Calculated properties

Crystal  Symmetry  System  Theory  Specific surface energy [J/m2]
ScWB3  No. 63  (101) surface plane  DFT (r2SCAN)  2.76